At the r²SCAN level, the neutral V_Ga defect in Ga1 Pt2 Ti1 (Pmmn) (32-atom simulation cell) shows a density of states within about 0.4 eV of the Fermi level of 0.491 states/eV per atom. At the r²SCAN level, the neutral V_Zr defect (3-fold site) in Ga1 N3 Zr4 (P6_3/mmc) (48-atom simulation cell) shows a density of states within about 0.4 eV of the Fermi level of 0.301 states/eV per atom. At the r²SCAN level, In substituting for Mg in MgTaPd6 (P4/mmm) (1 in 4) shows a density of states within about 0.4 eV of the Fermi level of 0.381 states/eV per atom. At the HSE03+SOC level, Ga1 Rh2 Ta1 (P4/mmm) shows a calculated band gap of 0.00 eV. According to r²SCAN, a neutral In-on-Ga antisite (site 2 of 3) in InGa2As3 (P-4m2) (24-atom cell, from the pure elements) has a formation energy of 0.21 eV. At the HSE06 level, Pd4 V1 W1(101) (P4/mmm) (10.6 Å thick layer) (remark: doubtful: it includes the strain energy of another functional's geometry) shows a surface energy of 1.57 J/m2. According to HSE06, B2 IrAl (remark: doubtful) has a density of states within about 0.4 eV of the Fermi level of 0.175 states/eV per atom. At the PBEsol level, O6 Ta1 V1 Zn1 (Cm) shows a formation energy of -2.29 eV/atom. At the r²SCAN level, Mg4 Zn3 (P6/mmm) shows a lattice constant a of 5.108 Å and a lattice constant c of 5.693 Å. At the HISS level, the neutral V_Zr defect (site 1 of 3) in N2 Zr5 (P-1) (28-atom simulation cell) shows a density of states within about 0.4 eV of the Fermi level of 0.510 states/eV per atom. At the PBEsol level, Al1 B2 N2 P1(100) (I-4m2) (8.9 Å thick layer) shows an electron affinity of 3.96 eV. According to PBEsol, Ag3 Pt1 Zn4(110) (P4/mmm) (10.2 Å thick layer) has a surface energy of 1.28 J/m2. According to r2SCAN+SOC, Hf substituting for Ca in Ca2Pd4Ge3Si (C222) (1 in 6) has a density of states within about 0.4 eV of the Fermi level of 0.434 states/eV per atom. According to MS-B86bl, the (100) surface of CdC4N2H4Cl2 (C2/m) (5.8 Å film) has an ionization energy of 6.28 eV. According to r2SCAN+rVV10, the neutral V_Ge defect (site 1 of 3) in Ge4 Nb1 Ni2 Zr1 (P4mm) (32-atom simulation cell) has a density of states within about 0.4 eV of the Fermi level of 0.531 states/eV per atom, a spin polarisation near the Fermi level of -8.79 %, a net spin moment of the cell of 4.104 μB and a largest spin moment on one atom of 0.433 μB. According to PBEsol+SOC, the (11-20) surface of CsPrS2 (R-3m) (8.4 Å film) has a density of states within about 0.2 eV of the Fermi level of 1.668 states/eV per atom and a largest spin moment on one atom of 1.893 μB. According to LDA, Ge3 Si2 Sn1(110) (C2/m) (7.9 Å film with H-terminated surfaces) has an electron affinity of 3.39 eV. At the r²SCAN level, the neutral V_O defect (site 5 of 8) in Nb1 O10 Sb1 Ta2 (Cm) (28-atom supercell, referenced to the pure elements) (remark: doubtful: it includes the strain energy of another functional's geometry) shows a formation energy of 2.37 eV. At the HSE06 level, the Pt_Al defect in MoSi2-type Au2Al (on 1 of 9 sublattice sites) shows a density of states within about 0.4 eV of the Fermi level of 0.222 states/eV per atom. At the PET-MAD-S 1.6 (machine-learned potential) level, C1 Hf1 N1 Nb1 (P3m1) shows a formation energy of -1.26 eV/atom. At the r²SCAN level, Cs2 O4 U1(100) (I4/mmm) (10.9 Å thick layer) shows an electron affinity of 2.24 eV. According to PET-OMAD-S (machine-learned potential), Au2 Cu1 Ta1(110) (P4mm) (6.1 Å thick layer) has a surface energy of 1.71 J/m2. According to PBEsol+DMFT, RuIrO4 (I41md) has a largest lasting moment of a d shell in the paramagnet of 0.361 μB, a largest instantaneous moment of a d shell of 1.499 μB and a mass enhancement of the quasiparticles of 1.263. According to PBEsol+DMFT, Cr1 F8 Mn2 Sr1(100) (Cmmm) (7.0 Å thick layer) (remark: not the ground state) has a largest lasting moment of a d shell in the paramagnet of 4.925 μB and a largest instantaneous moment of a d shell of 4.933 μB.